rhombohedral GaInZnO₄ (R3m), Mg(In) defect, modeled as ordered, q = -1 defects at 1E20/cm³, 300 K, single-mode relaxation-time approximation, no phonon scattering by electrons or holes | r2SCAN + T-matrix and Boltzmann transport (remark: this method missed its lab check on dopants that give free carriers; the defect's scattering is probably a little low; the real, disordered material conducts heat much less well) | phonon mean free path (MFP) at which cumulative κ reaches 50% of the total: 180 nm